compound, system, theory, remark, harmonic vibrational wavenumber ν̃ [cm^-1]
a-SiO2 (4.1 OH/nm²), "band of the O-H stretch of hydrogen-bonded OH bonded to Si (the lower in wavenumber of 2 such; one mode per cell) at the reacting site before the step O-H* + SiMe3(NC4H8) → O-SiMe2(NC4H8)* + CH4, 1.5 nm² cell", rev-vdW-DF2, "such values missed their lab check in r2SCAN+rVV10; one small patch, and a learned potential made the glass", 3373